Simulation summary

DFT-r2SCAN predicts that Nb3CrC2N2 (space group P3m1, No. 156) (alternating spin-up and spin-down (0001) planes) has a DOS within ~0.4 eV of E_F of 0.374 states/eV per atom and a largest atomic spin magnetic moment of 2.253 Bohr magnetons.

PBEsol+DMFT gives HfTaCoSi2 (space group I-4m2, No. 119) a maximum long-time d-shell magnetic moment in the paramagnetic phase of 0.475 Bohr magnetons, a largest instantaneous d-shell magnetic moment of 1.494 Bohr magnetons and a ratio of the quasiparticle effective mass to the band mass of 1.328.

MEAM (force field) gives CrCo (space group Pnma, No. 62) (P = 20 GPa) a cell volume per atom of 10 Å³ per atom.

DFT-PBEsol predicts that Li2SnF6 (space group P321, No. 150) (+2% (10-10) biaxial strain) has an average electron effective mass of 0.78 m₀.